amorphous In-Ga mixed oxide with a molar In-to-Ga ratio of 1:2, Ga atom (bonded to 5 O at 1.83 to 2.04 Å), defect-free quenched configuration #3 by r²SCAN (remark: such values missed their lab check; a learned potential made the glass) -> ⁷¹Ga quadrupolar coupling constant C_Q -19.4 MHz, asymmetry parameter η of the electric field gradient tensor 0.44
amorphous In-Ga oxide (In:Ga = 1:5), Ga atom (bonded to 4 O; 2.77 Å from the defect) at interstitial H (charge +1; as a hydroxyl; nearest metals Ga at 2.3 Å, In at 2.4 Å, Ga at 2.5 Å, In at 2.7 Å and Ga at 2.8 Å) by r²SCAN (remark: such values missed their lab check; a learned potential made the glass) -> ⁷¹Ga quadrupolar coupling constant C_Q 21.6 MHz, asymmetry parameter η of the electric field gradient tensor 0.58
amorphous Ga-Zn mixed oxide with a molar Ga-to-Zn ratio of 2:1, Ga atom (bonded to 5 O at 1.85 to 2.01 Å), defect-free quenched configuration #6 by r²SCAN (remark: such values missed their lab check; a learned potential made the glass) -> ⁷¹Ga quadrupolar coupling constant C_Q -9.3 MHz, asymmetry parameter η of the electric field gradient tensor 0.65
amorphous Ga-Zn mixed oxide with a molar Ga-to-Zn ratio of 5:1, Ga atom (with a share of the trapped electrons; neighbours O at 1.87, 1.88 and 1.91 Å; nearest metal Ga at 2.43 Å; 2.99 Å from the defect) at interstitial H (charge -1; as a hydroxyl; nearest metals Ga at 2.4 Å, Ga at 2.5 Å, Ga at 2.8 Å, Ga at 3.0 Å and Ga at 3.2 Å) by LAK on r²SCAN geometries (remark: such values missed their lab check; a learned potential made the glass; metals trap two of the electrons; includes a lasting rearrangement of the glass) -> ⁷¹Ga quadrupolar coupling constant C_Q -22.5 MHz, asymmetry parameter η of the electric field gradient tensor 0.60
amorphous In-Ga-Zn oxide (In:Ga:Zn = 1:4:1), Ga atom (bonded to 4 O; 3.79 Å from the defect) at an O vacancy (charge 0; the missing O was bonded to 1 Ga and 2 Zn; nearest metals Zn at 1.5 Å, Ga at 1.7 Å, Zn at 1.9 Å, Ga at 3.2 Å and In at 3.6 Å) by LAK on r²SCAN geometries (remark: such values missed their lab check; a learned potential made the glass; includes a lasting rearrangement of the glass) -> ⁷¹Ga quadrupolar coupling constant C_Q 10.1 MHz